According to LAK on r2SCAN+rVV10 geometries, Nb-doped 2H-MoS2 (P63/mmc) with 4.17% of Mo sites substituted (7.7×10²⁰ cm⁻³) (layered bulk, periodic dopants (q = 0), undoped r2SCAN+rVV10 cell, w/o SOC) (remark: not checked against measurements) has a number of free holes per dopant of 1. According to transition-state theory on rev-vdW-DF2//r2SCAN+rVV10, the reaction O-H* + Ru(EtCp)2 → O-Ru(EtCp)* + EtCpH (Ru(EtCp)2 = bis(ethylcyclopentadienyl)ruthenium) at a full inhibitor layer of tris(dimethylamino)(methyl)silane (bound by SiMe(NMe2)3 + H* → SiC5H15N2* + C2H7N; 0.7 per nm²) on methylated amorphous SiO2 with 2.8 Si-CH3/nm² and 1.4 OH/nm² (model of SiOCH) (1.45 nm² supercell, gas pressure 10 Pa) (remark: not checked against measurements; one patch of a glass that a learned potential made; the slab may have a lower form; with estimated vibrations) has a Arrhenius activation energy of the reaction from the adsorbed state (250 °C) of 2.27 eV, a log10 of the rate constant of the reaction from the adsorbed state in s⁻¹ (250 °C) of -8.7, a log10 of the reverse rate constant in s⁻¹ (250 °C) of 7.7, a Arrhenius activation energy of desorption of the gaseous product (250 °C) of 1.36 eV, a log10 of the rate constant of desorption of the gaseous product in s⁻¹ (250 °C) of 6.2 and a log10 of the reaction probability per collision (250 °C) of -23.5. At the harmonic transition-state theory on RPBE//rev-vdW-DF2 level, the reaction Ti(CH3CH(CH3)O)4* + H* → Ti(CH3CH(CH3)O)3* + CH3CH(CH3)OH* on Si-terminated C49-TiSi2(021) (axes a < c < b) (remark: the saddle is only one stage's, and another may be higher; a lower path, on which other bonds change too, may exist; DFT didn't follow the whole path) shows a log10 of the forward rate constant in s⁻¹ (200 °C, per site at unit coverages) of -7.4, a log10 of the forward rate constant in s⁻¹ (300 °C, per site at unit coverages) of -3.7, a log10 of the forward rate constant in s⁻¹ (400 °C, per site at unit coverages) of -1.1 and a log10 of the backward rate constant in s⁻¹ (300 °C, per site at unit coverages) of -1.6. At the optB88-vdW//rev-vdW-DF2 level, SiI2CH2CHCH2* -> SiICH2CHCH2* + I* on IrSi(011) with Si termination, in the b < a < c setting (remark: not checked against measurements) shows a reaction energy (each species adsorbed separately) of -0.48 eV. According to RPBE//rev-vdW-DF2, CO2(ads) → CO(ads) + O(ads) on Si-terminated Mo3Si(110) has an energy of the transition state relative to the gas-phase reactant of 0.56 eV. At the HSE06 on r2SCAN geometries level, 3C-SiC:In (F-43m, [In] = 1.8×10²¹ cm⁻³, 3.7% of C sites) (periodically doped with neutral impurities, r2SCAN cell parameters from before doping, excluding SOC) (remark: not checked against measurements) shows a calculated mean energy of the lowest majority-spin impurity band in the gap (above the valence band edge) of 1.15 eV, a calculated bottom of the lowest majority-spin impurity band in the gap (above the valence band edge) of 0.91 eV, a calculated top of the lowest majority-spin impurity band in the gap (above the valence band edge) of 2.50 eV, a filling of the lowest majority-spin impurity band in the gap of 89 %, a share on In of the lowest majority-spin impurity band in the gap of 36 % and a share on In's neighbors of the lowest majority-spin impurity band in the gap of 31 %. At the r²SCAN level, Cu at the Ru(0001)/N-terminated WC-type TaN(0001) coincidence interface (area per solute 1.01 nm², supercell with 16:13 surface cells, rotation angle 13.9°, in-plane strains in TaN of 2.2% and 2.2%) (remark: this method missed its lab check; an idealized interface, with no sites tried inside the TaN; the fracture surfaces are metastable) shows a Rice-Wang change in the work of separation per solute atom (negative if embrittling) (solute on the Ru fracture surface) of 0.05 eV and a change in the work of separation per area (solute on the Ru fracture surface) of 0.01 J/m². According to PBE0-D3(BJ)//ωB97X-D3(BJ), the reaction RhBr3(g) + e⁻ → RhBr2⁻(g) + Br(g) (remark: not checked against measurements; a ground state's spin is unsure) has a thermochemical threshold energy at 0 K of -1.59 eV. At the GGA-PBEsol level, a supported W_4 cluster on bare TiN(111), Ti-terminated (no chemical reaction with the support) (remark: the same calculation in r2SCAN+rVV10 missed its lab check; includes a change of the slab's own moment; the slab's magnetism may be an artefact) shows an energy of the heaped or upright form less the flat-lying form of 1.36 eV. At the r2SCAN + Boltzmann transport with a constant mean free path level, polarite (BiPbPd2) (at the r2SCAN equilibrium geometry, lattice constants ordered b < a < c) (remark: this method missed its lab check; the bands' parts of the mean Hall coefficient nearly cancel, so unequal scattering could change even its sign) shows an apparent carrier density from the size of the mean Hall coefficient at 295 K of 22.0 ×10²² cm⁻³ and a Hall mobility at 295 K per nm of mean free path of 0.140 cm²/(V s). At the scalar-relativistic MP2 level, a pair of neutral Mg and In atoms in vacuum (most stable electronic state found, E = 0 for the dissociated atoms) (remark: not checked against measurements) shows an interaction energy (1.1 Å apart) of 66.18 eV, an interaction energy (1.2 Å apart) of 43.49 eV, an interaction energy (1.3 Å apart) of 29.37 eV, an interaction energy (1.4 Å apart) of 20.33 eV, an interaction energy (1.5 Å apart) of 14.35 eV and an interaction energy (1.6 Å apart) of 10.28 eV. According to r2SCAN+rVV10, the reaction O-H* + MoO2Cl2 → O-MoO2Cl* + HCl at a full inhibitor layer of butyl(dimethylamino)dimethylsilane (bound by SiMe2(nBu)(NMe2) + H* → SiC6H15* + C2H7N; 2.7 per nm²), less one molecule per cell, on amorphous Al2O3 with 7.2 OH per 100 Å² of surface (A = 1.11 nm² per cell) (remark: one patch of a glass that a learned potential made; the reference layer relaxed to a lower form; the slab has a lower form) has a reacting H-Cl distance at the transition state of 1.46 Å, a reacting Mo-O distance at the transition state of 1.93 Å, a reacting O-H distance at the transition state of 1.32 Å and a reacting Mo-Cl distance at the transition state of 2.92 Å. At the GGA-PBEsol level, interstitial O in a stack of orthorhombic Hf0.5Zr0.5O2 between TiN(111) electrodes (depth in electrode 2.6 Å (from interface 1), sheet density 6.3×10¹³ cm⁻²) (remark: one site in one model; only metastable here; the oxide holds a little charge at the Fermi level; only its sign was checked against measurements) shows a shift of the electron barrier (positive if the effective work function rises) of -0.01 eV. At the LAK on r2SCAN geometries level, an O atom (bonded to 1 In, 1 Ga and 2 Zn; 3.78 Å from the defect) at an O vacancy holding two H (charge +2; as one H on metal and a hydroxyl; the missing O was bonded to 2 In and 1 Zn; nearest metals In at 2.1 Å, In at 2.1 Å, Zn at 2.6 Å, Zn at 3.6 Å and Zn at 3.6 Å) in reduced-density amorphous InGaZnO4 (ρ = 5.53 g cm⁻³) (remark: such values missed their lab check; a learned potential made the glass) shows a quadrupole coupling C_Q of ¹⁷O of 3.16 MHz. According to transition-state theory on optB88-vdW//r2SCAN+rVV10, MoOCl4 adsorbed on amorphous TiO2 with 4.1 OH per 100 Å² of surface (A = 1.46 nm² per cell) (remark: not checked against measurements; one patch of a glass that a learned potential made) has a Arrhenius activation energy of molecular desorption (250 °C) of 1.06 eV, a log10 of the rate constant of molecular desorption in s⁻¹ (150 °C) of 5.2, a log10 of the rate constant of molecular desorption in s⁻¹ (250 °C) of 7.6, a log10 of the rate constant of molecular desorption in s⁻¹ (350 °C) of 9.3 and a log10 of the rate constant of molecular desorption in s⁻¹ (450 °C) of 10.4. According to rev-vdW-DF2, the reaction CCHC(C)CHCCHC* → CHCCHC(C)CHC* + C* on Ru(10-11) has a C-C distance in the transition state (breaking bond) of 1.91 Å, a magnitude of the transition state's imaginary frequency (rigid slab) of 274 cm-1, a net Bader charge on the adsorbate in the transition state of -2.12 e and a zero-point correction to the forward barrier of -0.05 eV. According to r2SCAN + spin-orbit coupling, Ge2Nb (P6222) (geometry optimized at the r²SCAN level) has a mean Fermi velocity of 4.26 ×10⁵ m/s. At the r2SCAN+rVV10 level, a bilayer of WSSe (Se-W-S from the bottom) on MoSSe (Se-Mo-S from the bottom) with its upper layer shifted 5/6 of the cell's long diagonal from AbA AbA stacking (sites lettered from the bottom, anions in capitals, strained to a common lattice, AbA BcB is at 1/3) (remark: not checked against measurements) shows an energy relative to AbA BcB stacking of 39.60 meV per unit cell, an interlayer spacing between the facing atomic planes of 3.529 Å and an electrostatic potential step (vacuum above minus below) of -1361.8 mV. According to PBE0-D3(BJ)/SMD//B3LYP-D4, the aqueous cleavage of the Si-As bond of Si(OH)3-AsH2 (a cluster model of arsenic-doped silicon) by water (microsolvated by 3 additional waters, in pure water, associative channel) (remark: this method missed its lab check) has a Gibbs energy barrier at 25 °C (largest rise from the reactants or any minimum reached first) of 73.9 kJ/mol and a log10 of the Eyring rate per bond in s⁻¹ (25 °C, in pure water) of -0.1. At the ωB97M(2)//PBE0-D3(BJ) level, the gas-phase reaction AlMeCl2 + HF → AlFCl2 + CH4 shows a reaction enthalpy at 298 K of -160.8 kJ/mol. At the PBEsol ΔSCF on r2SCAN geometries level, a Sn-for-Zr substitution in m-O2Zr (charge 0, atom: O with 3 Zr at 2.12 to 2.23 Å and 1 Sn at 2.42 Å, 2.4 Å from the defect) (remark: such values missed their lab check) shows a core-level O 1s binding-energy shift (relative to the same site in the perfect crystal) of -0.29 eV and a core-level O 1s binding-energy shift (relative to the mean over O's sites in the perfect crystal) of -0.06 eV. According to HSE06-D3(BJ)//r2SCAN+rVV10, the reaction Si2H6(g) → SiH3* + SiH3* (dissociative adsorption; SiH3 goes to the In atom and SiH3 to the P atom) at two top atoms that surface each other across a trough (bare In and bare P) on clean (110) InP (in-plane supercell area of 1.47 nm²) (remark: not checked against measurements) has an adsorption energy before reaction (negative if bound) of -0.81 eV and a reaction energy (from the separated reactants to the product) of -0.86 eV. According to HSE06-D3(BJ)//r2SCAN+rVV10 with a ωB97M-V cluster correction, the reaction SiH3Cl(g) → SiH2Cl* + H* (dissociative adsorption) at the two atoms of one dimer (bare Si and bare Si) on otherwise Cl-covered Si(001)-2×1 (2.36 nm² cell) (remark: not checked against measurements) has an adsorption energy before reaction (negative if bound) of -0.68 eV and a reaction energy (from the separated reactants to the product) of -2.49 eV. According to PBE0-D3(BJ), the gas-phase reaction AlH2(CH3CH(CH3)O) → AlH2(CH3CHO) + CH3 (remark: not checked against measurements) has a reaction enthalpy at 298 K of 341.0 kJ/mol and a reaction entropy at 298 K and 1 bar of 181 J/(mol K). At the HSE06 level, the H interstitial complexed with a Si vacancy defect in 4H-CSi (P63mc) (4H polytype, charge -2, spin 1/2, on the quasi-cubic site of Si, about C1 symmetry, nucleus: C with 3 Si at 1.83 to 1.84 Å, with the most spin) shows a principal ¹³C hyperfine value (smallest in size) of 50.2 MHz, a principal ¹³C hyperfine value (middle in size) of 50.3 MHz, a principal ¹³C hyperfine value (largest in size) of 230 MHz and a core-polarization part of the isotropic ¹³C hyperfine coupling of -68.7 MHz. At the PBEsol (partly with r2SCAN force constants) + T-matrix and Boltzmann transport level, a B-for-Si substitution in zinc blende Ge0.5Si0.5 (F-43m) (ordered model, q = -1, n_def = 1×10²⁰ cm⁻³, without phonon-carrier scattering) (remark: the same calculation in r2SCAN missed its lab check on dopants that give free carriers; the real, disordered material conducts heat much less well) shows a mean phonon-defect scattering rate (0.5 THz) of 0.0014 ns⁻¹, a mean phonon-defect scattering rate (1 THz) of 0.028 ns⁻¹, a mean phonon-defect scattering rate (1.5 THz) of 0.20 ns⁻¹, a mean phonon-defect scattering rate (2 THz) of 1.5 ns⁻¹, a mean phonon-defect scattering rate (3 THz) of 36 ns⁻¹ and a mean phonon-defect scattering rate (4 THz) of 53 ns⁻¹. According to ωB97M-V/SMD//B3LYP-D4, HF-induced splitting of GeF3-OGe(OH)3 (GeO2 model cluster) at its Ge–O bond under aqueous conditions (3 additional explicit water molecules, 1 M etchant, associative mechanism) (remark: this method missed its lab check; in ωB97M-V/SMD it lies below a neighboring minimum, so is no barrier from that side) has a Gibbs energy of the third transition state relative to the separated reactants (H transfer, 25 °C) of -52.5 kJ/mol and a Gibbs energy of the fourth transition state relative to the separated reactants (H transfer, 25 °C) of -46.0 kJ/mol. At the transition-state theory on rev-vdW-DF2//r2SCAN+rVV10 level, the reaction [CH3O3S]* + MoCl5 → Cl* + [CH3O3S]MoCl4* at a full inhibitor layer of methanesulfonic acid (bound by MeSO3H → CH3SO3* + ½ H2; 6.1 per nm²) on bare W(110) (1.48 nm² cell, gas at 10 Pa) (remark: not checked against measurements; each molecule is taken to wait as the bound ion; from a constrained structure, not a true saddle; the adsorbed precursor is ionized, so this holds only at about one per cell; with estimated vibrations) shows a Arrhenius activation energy of the reaction from the adsorbed state (400 °C) of 4.61 eV and a log10 of the rate constant of the reaction from the adsorbed state in s⁻¹ (400 °C) of -23.1. At the PBEsol (partly with r2SCAN force constants) + T-matrix and Boltzmann transport level, interstitial As in zinc-blende BP (F-43m) (charge -1, no free-carrier scattering) (remark: the same calculation in r2SCAN missed its lab check on dopants that give free carriers; from a small supercell, whose images affect the defect strongly) shows a threshold defect concentration (lowering the lattice thermal conductivity at 300 K by 10%) of 8.5e+17 cm⁻³ and a threshold defect concentration (lowering the lattice thermal conductivity at 300 K by 50%) of 1.8e+19 cm⁻³. According to r²SCAN, a Zn atom (bonded to 4 O; 2.28 Å from the defect) at an O vacancy (charge +2; the missing O was bonded to 1 In and 3 Zn; nearest metals Zn at 2.3 Å, Zn at 2.3 Å, Zn at 2.5 Å, In at 2.5 Å and Zn at 3.0 Å) in amorphous In-Zn mixed oxide with a molar In-to-Zn ratio of 1:1 (remark: such values missed their lab check; a learned potential made the glass; the sign means little, as η is near 1) has a quadrupole coupling C_Q of ⁶⁷Zn of -18.6 MHz and a field-gradient asymmetry η of 0.96. At the ωB97M-V//r2SCAN+rVV10 level, the etch reaction LaF3(s) + HBr(g) → LaF2Br(g) + HF(g) of LaF3 (bulk) (P-3c1) (remark: only r2SCAN+rVV10 has a lab check's verdict) shows an overall reaction energy per atom removed of 4.64 eV. At the HSE06 level, V_O + F near the interface of a-Al2O3 on a-InGaZnO4 (at a depth of 1.6 Å in amorphous InGaZnO4 from interface 2) (remark: one site in one model; shallow levels aren't counted) shows a stable charge across the gap of amorphous InGaZnO4 of 1 e.